| Compound | Symmetry | Theory | Formation energy [eV atom⁻¹] |
|---|---|---|---|
| HoTl₂RbBr₆ | R3 | r2SCAN+rVV10 | -1.62 |
| In₃Ni₂Mg₈ | Cmmm | r2SCAN meta-GGA | -0.04 |